Calculated properties

am-InGaZnO4, Ga atom (bonded to 4 O; 2.91 Å from the defect) at interstitial H (charge -1; as a hydroxyl; nearest metals In at 2.5 Å, Ga at 2.6 Å, Ga at 2.7 Å, In at 2.8 Å and Ga at 2.9 Å) by LAK on r2SCAN geometries (remark: such values missed their lab check; a learned potential made the glass; metals trap two of the electrons, and in HSE06 such forms are almost never as stable as charge +1) => gallium-71 quadrupolar coupling C_Q 16.8 MHz